First-principles data

gaseous W(PH3), name: (phosphine)tungsten / ωB97X-D3(BJ) (remark: a ground state's spin is unsure; the neutral has a lower form) / zero-point vibrational energy (ZPVE) 0.730 eV / lowest harmonic vibrational wavenumber 292 1/cm / largest harmonic wavenumber 2468 1/cm
gaseous ZrF4(OMe2)⁺, doublet, in loosely held pieces, cation of: (dimethyl ether)tetrafluorozirconium / ωB97X-D3(BJ) / zero-point vibrational energy (ZPVE) 2.338 eV
gaseous MgBr2⁻, doublet, anion of: magnesium dibromide / ωB97X-D3(BJ) / zero-point vibrational energy (ZPVE) 0.042 eV
gaseous SnCl(NMe2)2⁻, singlet, anion of: chlorobis(dimethylamido)tin / ωB97X-D3(BJ) / zero-point vibrational energy (ZPVE) 4.429 eV
gaseous ZnEt(NMe2)⁺, doublet, cation of: (dimethylamido)(ethyl)zinc / ωB97X-D3(BJ) (remark: a structure keeps a stray imaginary mode) / zero-point vibrational energy (ZPVE) 3.963 eV
gaseous Ta(OH)3, name: trihydroxotantalum / ωB97X-D3(BJ) / zero-point vibrational energy (ZPVE) 1.012 eV / lowest harmonic vibrational wavenumber 134 1/cm / largest harmonic wavenumber 4024 1/cm
gaseous SbH2(OEt), name: ethoxodihydridoantimony / ωB97X-D3(BJ) / zero-point vibrational energy (ZPVE) 2.300 eV
gaseous Be(OH)⁺, singlet, cation of: hydroxoberyllium / ωB97X-D3(BJ) / zero-point vibrational energy (ZPVE) 0.388 eV
gaseous Se(iPr)2⁺, doublet, cation of: diisopropylselenium / ωB97X-D3(BJ) / zero-point vibrational energy (ZPVE) 5.149 eV
gaseous HfCl(NH2)⁺, doublet, cation of: amidochlorohafnium / ωB97X-D3(BJ) / zero-point vibrational energy (ZPVE) 0.697 eV / lowest harmonic vibrational wavenumber 124 1/cm / largest harmonic wavenumber 3598 1/cm
gaseous AlH3(SMe2)⁻, doublet, in loosely held pieces, anion of: (dimethyl sulfide)trihydridoaluminium / ωB97X-D3(BJ) / zero-point vibrational energy (ZPVE) 2.439 eV
gaseous PbH4⁻, doublet, anion of: lead tetrahydride / ωB97X-D3(BJ) (remark: the ion is at best metastable) / zero-point vibrational energy (ZPVE) 0.475 eV / lowest harmonic vibrational wavenumber 337 1/cm / largest harmonic wavenumber 1560 1/cm
gaseous [(MgF2)2]⁺, doublet, cation of: magnesium difluoride dimer / ωB97X-D3(BJ) / zero-point vibrational energy (ZPVE) 0.279 eV / lowest harmonic vibrational wavenumber 92 1/cm / largest harmonic wavenumber 586 1/cm
gaseous WI5⁺, singlet, cation of: tungsten pentaiodide / ωB97X-D3(BJ) (remark: a ground state's spin is unsure; the ion may have a lower form) / zero-point vibrational energy (ZPVE) 0.104 eV / lowest harmonic vibrational wavenumber 22 1/cm / largest harmonic wavenumber 266 1/cm
gaseous RuF2(CO)4⁻, doublet, in loosely held pieces, anion of: tetracarbonyldifluororuthenium / ωB97X-D3(BJ) / zero-point vibrational energy (ZPVE) 0.928 eV
gaseous AsHMe, name: hydrido(methyl)arsenic / ωB97X-D3(BJ) / zero-point vibrational energy (ZPVE) 1.183 eV / lowest harmonic vibrational wavenumber 202 1/cm / largest harmonic wavenumber 3171 1/cm